DFT results

According to r²SCAN, Zr8TaV15O56 (R3) has a cell volume per atom of 17.8 Å3/atom.